formula & system & theory & remark & ΔE$_{pen}$ of the molecule through the layer, relative to the free gas-phase molecule [eV] \\
\hline
TiBr$_{4}$ on the Si-terminated (111) facet of TiSi$_{2}$ (C54 structure) after preadsorption of 3.7 N(CH$_{3}$)$_{2}$ per nm² & supercell area of 1.36 nm² & r2SCAN+rVV10//rev-vdW-DF2 & a rough estimate, and no saddle; the path's top lies elsewhere & 0.24 \\